Calculated properties

r2SCAN+rVV10 run on H-covered Ge(001)-2×1, reaction SiH4(g) + H* → SiH3* + H2(g) (exchange with a surface group; the molecule's Si atom gives one of its own H atoms to the leaving group, and takes the surface's) at a surface Sn atom next to Ge, 2.56 nm² supercell finished: lower bound on ν‡ (imaginary mode, absolute value) = 1059 cm-1
r2SCAN with HSE06 band edges run on ferroelectric LiNbO3 (R3c, no. 161), gold incorporated on the niobium sublattice (remark: spin-orbit coupling matters here, and is left out; less sure for a partly filled d or f shell; a charge may not be stable; the host's gap is unsure) finished: (3-/2-) defect level above the top of the valence band = 3.40 eV, (3-/2-) defect level below the bottom of the conduction band = 1.63 eV, (4-/3-) defect level above the top of the valence band = 3.60 eV, (4-/3-) defect level below the bottom of the conduction band = 1.43 eV
BEEF-vdW on rev-vdW-DF2 geometries run on bare (101)-oriented anatase TiO2 substrate, ordered monolayer of the thiol C6HF5S (R-SH → RS* + H*, R = pentafluorophenyl, H* on a surface anion), molecules packed at 2.58 per nm², 1 to a cell (remark: not checked against measurements) finished: average reaction energy per adsorbate (uncoated surface and gas as reference, negative = favourable) = -0.68 eV
PBEsol on HSE06 geometries run on m-ZrO2, oxygen vacancy neighboring tantalum incorporated on the zirconium sublattice, charge 0, spin 1/2, on the O site with 4 Zr at a mean 2.21 Å, about C1 symmetry, nucleus: Zr with 7 O at 2.04 to 2.27 Å, 3.58 Å from the atom with the most spin (remark: hardly checked against measurements for such a metal; the isotropic part lacks core polarization) finished: axial hyperfine parameter b of ⁹¹Zr (defined by A∥ = a + 2b) = 0.44 MHz
PBEsol (partly with r2SCAN force constants) + T-matrix run on cubic In2O3, aluminum incorporated on the indium sublattice, neutral defect on the S6 indium site (remark: not checked against measurements) finished: lowest-lying phonon scattering resonance frequency, phase-shift derived, sharp or broad = 4.6 THz
HSE06-D3(BJ) on r2SCAN+rVV10 geometries run on one O2 molecule on free-standing graphene with a divacancy whose 4 rim atoms are replaced by O, at the transition state for passing through finished: net spin magnetic moment μ_s = 2 μ_B
LAK on r2SCAN geometries run on a-InGaZnO4 at a low density of 5.24 g/cm³, O atom (bonded to 1 Ga and 2 Zn; 2.79 Å from the defect) at an O vacancy (charge 0; the missing O was bonded to 2 Ga and 1 Zn; nearest metals Ga at 1.3 Å, Ga at 1.5 Å, Zn at 3.1 Å, Ga at 3.9 Å and In at 3.9 Å) (remark: such values missed their lab check; a learned potential made the glass; the sign means little, as η is near 1) finished: NQCC C_Q for ¹⁷O = -4.27 MHz
rev-vdW-DF2 run on CH2OH_ad on the ruthenium (10-15) facet already bearing Cp ligands at a surface density of 1.8 nm⁻², supercell area of 1.69 nm² finished: shortest adsorbate-to-substrate C–Ru bond distance = 2.14 angstrom, shortest adsorbate-to-substrate H–Ru bond distance = 1.89 angstrom, largest C-H bond length inside the adsorbate = 1.19 angstrom, r(C–O) within the adsorbate = 1.42 angstrom, r(O–H) within the adsorbate = 0.99 angstrom